Computed values

hybrid DFT (HSE06) predicts that Al4As2O9 (Pbam) has a theoretical min. direct gap of 5.30 eV and a theoretical fundamental gap including spin–orbit effects of 5.23 eV.
r2SCAN+rVV10 gives Al4CO4 (Cmc21) a theoretical min. direct gap of 4.42 eV.
hybrid DFT (HSE06) gives tetragonal Ba4In2Te2Se5 (P4/mbm) a theoretical min. direct gap of 2.75 eV.
hybrid DFT (HSE06) predicts that tetragonal EuGdAlO4 (I4mm) has a theoretical min. direct gap of 1.23 eV.